PET-MAD-S 1.6 (machine-learned potential) run on Pt₃Zn₃SnSb in Pmm2, -0.75% (100) biaxial strain (remark: doubtful: it relaxed to a cell whose proportions differ from the given one's by over 8%) finished: ΔE vs. the undeformed cell = 0.819 meV/atom, mean in-plane stress σ_∥ (positive = tensile) = -0.969 GPa
r²SCAN run on rock-salt AgCl in Fm-3m, +3% uniaxial strain along [001], other dimensions held finished: ΔE vs. the undeformed cell = 3.672 meV/atom, applied uniaxial stress (σ > 0 for tension) = 1.722 GPa
SevenNet-l3i5 (machine-learned potential) run on Ru₃CoAl₆ in P3m1, +1% [1-100] uniaxial strain, lateral dimensions fixed finished: ΔE vs. the undeformed cell = 0.817 meV/atom, applied uniaxial stress (σ > 0 for tension) = 1.722 GPa
GFN1-xTB (tight binding) run on rock-salt TiN, +2% [001] uniaxial strain, lateral dimensions fixed finished: ΔE vs. the undeformed cell = 5.024 meV/atom, applied uniaxial stress (σ > 0 for tension) = 6.788 GPa
SevenNet-l3i5 (machine-learned potential) run on Y2C2IBr, sheet, +3% uniaxial strain in its plane, at right angles to a shortest lattice vector, other dimensions held finished: ΔE vs. the undeformed cell = 2.571 meV/atom, uniaxial stress (tension positive) = 1.160 N/m
PBEsol run on Sc₄AlN₅ in Immm, +1.6% (010) biaxial strain finished: ΔE vs. the undeformed cell = 7.331 meV/atom, mean in-plane stress σ_∥ (positive = tensile) = 6.883 GPa
PBEsol run on Cd4Hg2SeTe5 in P3m1, -1.2% biaxial strain in the (0001) plane finished: ΔE vs. the undeformed cell = 2.488 meV/atom, mean in-plane stress σ_∥ (positive = tensile) = -0.923 GPa
PBEsol run on HfTi₃O₈ in Cm, -3.6% biaxial (001) strain at constant perpendicular cell length (remark: doubtful) finished: ΔE vs. the undeformed cell = 47.73 meV/atom
Stillinger-Weber (force field) run on Cd4HgTe5 in Imm2, +1.5% uniaxial strain along [100] finished: ΔE vs. the undeformed cell = 1.198 meV/atom, applied uniaxial stress (σ > 0 for tension) = 0.753 GPa
PET-OMat-S+D3(BJ) (machine-learned potential) run on WMo₃S₈ in Imm2, +1.5% strain applied along the [100] axis finished: ΔE vs. the undeformed cell = 2.412 meV/atom, applied uniaxial stress (σ > 0 for tension) = 2.875 GPa
PET-OMat-S (machine-learned potential) run on VReIr₆ in P-6m2, -0.75% (10-10) biaxial strain finished: ΔE vs. the undeformed cell = 3.922 meV/atom, mean in-plane stress σ_∥ (positive = tensile) = -5.867 GPa
PBE+D3(BJ) run on Al2PAs in R3m, -2.4% biaxial strain in the (11-20) plane finished: ΔE vs. the undeformed cell = 12.89 meV/atom, mean in-plane stress σ_∥ (positive = tensile) = -4.009 GPa